## alpha-quartz silicon(IV) oxide (space group P3221), Pt replacing Si (Pt_{Si}), μ_i = μ_i(pure element) for every species
rev-vdW-DF2 with HSE06 band edges results
remark: not converged with the cell's size; not checked against measurements
E_form (E_F at midgap): 10.56 eV
thermodynamically stable charge state at E_F = E_VBM + E_g/2: -1 e

## α-gallium sesquioxide, Ta interstitial defect (Ta_{i}), μ_i = μ_i(pure element) for every species
r2SCAN with HSE06 band edges results
remark: a lower state may be missing; an unsure finite-size correction; not checked against measurements
E_form (E_F at midgap): -1.67 eV
thermodynamically stable charge state at E_F = E_VBM + E_g/2: 5 e

## WO3 (tungstia) (space group P21/c), Cu interstitial defect (Cu_{i}), μ_i = μ_i(pure element) for every species
HSE06 results
remark: a lower state may be missing; not checked against measurements
E_form (E_F at midgap): -0.82 eV
thermodynamically stable charge state at E_F = E_VBM + E_g/2: 2 e
charge-state +3 formation energy (E_F at the VB maximum): -5.36 eV
charge-state +2 formation energy (E_F at the VB maximum): -3.94 eV
charge-state +1 formation energy (E_F at the VB maximum): -1.82 eV

## anatase (titanium(IV) oxide), Fe replacing Ti (Fe_{Ti}), μ_i = μ_i(pure element) for every species
r2SCAN with HSE06 band edges results
remark: not checked against measurements
E_form (E_F at midgap): 6.28 eV
thermodynamically stable charge state at E_F = E_VBM + E_g/2: -1 e